Q: What does rev-vdW-DF2 give for FrKBrCl (P2/m) (remark: doubtful: it includes the strain energy of another functional's geometry)?
A: The enthalpy of mixing ΔH_mix from the R-3m end members FrKCl2 and FrKBr2 is 8.817 meV/atom.